DFT (r2SCAN) gives cobalt-site nickel (Ni_Co) in SnCo2Mn in Fm-3m, #225 (1 out of 16) a substitution energy of -0.53 eV.
TM gives zinc-site aluminum (Al_Zn) (site 2 of 2) in Zn2Hg2CdTe5 in P1, #1 (1 out of 6) (remark: doubtful: it includes the strain energy of another functional's geometry) a substitution energy of 0.79 eV.
DFT (r2SCAN) predicts that germanium-site arsenic (As_Ge) in Ta3GeN in Cmcm, #63 (1 out of 6) has a substitution energy of 0.13 eV.
DFT (r2SCAN) predicts that tantalum-site nickel (Ni_Ta) in anti-CdI2-type Ta2C (1 out of 18) has a substitution energy of 2.76 eV.